Computed values

HSE06 gives a N atom occupying an O lattice site neighboring a Ga atom occupying a Zr lattice site in monoclinic ZrO2 (space group P2_1/c) (S = 1/2 center of charge -1 and roughly C1 symmetry, on the O site coordinated by 3 Zr at 2.09 Å on average) (remark: this charge is never the stable one) a net spin on all the Ga atoms of -0.01 electrons, a net spin on all the N atoms of 0.89 electrons, a net spin on all the O atoms of 0.12 electrons and a net spin on all the Zr atoms of -0.01 electrons.